DFT results

tetragonal Al₄CON₂ (I4̄2m, No. 121) | r2SCAN + spin-orbit coupling | electronic band gap at the r2SCAN+SOC level: 2.48 eV
monoclinic Ga₂IrLa (P2₁/m, No. 11) | r²SCAN | real part of the dielectric function at 633 nm: 0.46 | imaginary part of the relative permittivity at 633 nm: 21
rhombohedral RuNi₂AgO₆ (R3, No. 146) | r²SCAN | mean-field transition temperature T_MF: 642 K | Curie–Weiss θ: -371 K
monoclinic RhCuSe₂ (P2₁/m, No. 11) | r²SCAN | number of electrons in occupied 3d states per Cu atom: 9.7 | centre of gravity of the occupied Cu 3d states with respect to the top of the valence band: -2.22 eV | number of electrons in occupied 4d states per Rh atom: 8.0 | centre of gravity of the occupied Rh 4d states with respect to the top of the valence band: -2.50 eV | number of electrons in occupied 4p states per Se atom: 4.4 | centre of gravity of the occupied Se 4p states with respect to the top of the valence band: -3.61 eV
ZrTiCu2Ge4 (P4mm) | r²SCAN | mean Bader effective charge Q_B of Zr: 1.51 e | mean Bader effective charge Q_B of Ti: 1.35 e | mean Bader effective charge Q_B of Cu: -0.16 e | mean Bader effective charge Q_B of Ge: -0.64 e
triclinic C₆H₂N₂S₂ (P1̄, No. 2) | r2SCAN+rVV10 | ratio of bulk modulus to shear modulus: 2.11 | P-wave velocity V_P: 3.73 km/s | S-wave velocity V_S: 2.01 km/s | average elastic wave velocity v_m: 2.24 km/s | Debye characteristic temperature: 281 K | minimum lattice contribution to the thermal conductivity: 0.77 W/m·K
monoclinic CuNaSe₃ (C2/c, No. 15) | r²SCAN | colour parameter L*: 64 | CIE 1976 a* coordinate: 0.00 | b*: 14 | CIE 1976 a,b chroma: 14
hexagonal Sc₄SnC₂Bi (P6̄m2, No. 187) | r²SCAN | avg. Bader vol. (Sc): 11.0 Å^3 | avg. Bader vol. (Sn): 33.4 Å^3 | avg. Bader vol. (C): 18.7 Å^3 | avg. Bader vol. (Bi): 33.7 Å^3
orthorhombic MoNbTi₂ (Cmcm, No. 63) | r²SCAN | atomic volume: 17 A^3/atom
orthorhombic SnAlSr₂Se₅ (Cmc2₁, No. 36) | r2SCAN+rVV10 | N(E_F) including spin-orbit coupling: 0.28 per eV per atom
HfTi5In6 (Immm) | r²SCAN | avg. Bader vol. (Hf): 18.4 Å^3 | avg. Bader vol. (Ti): 14.1 Å^3 | avg. Bader vol. (In): 24.5 Å^3
trigonal Cs₃I₂Cl (P3̄m1, No. 164) | r2SCAN+rVV10 | splitting of the top two valence bands: 0.00 eV
trigonal RhPtSrO₆ (P312, No. 149) | HSE06 | calculated band gap: 0.6 eV
orthorhombic Sn₂Ti (Fddd, No. 70) | r²SCAN | absorption cross section per unit volume of a small sphere in water from 400 to 700 nm: 14 μm²/μm³ | absorption cross section per unit volume of a small sphere in water from 700 to 1350 nm: 5.0 μm²/μm³
Ca2Ni4PtGe3 (P-4m2) | r²SCAN | calculated band gap: 0.0 eV
Rb2Ce2ZrSe6 (C2/m) | r2SCAN+rVV10 | unsigned quadrupole coupling constant (QCC) of Zr: 3.30 MHz | position of the highest-frequency peak in the zirconium NQR spectrum: 0.904 MHz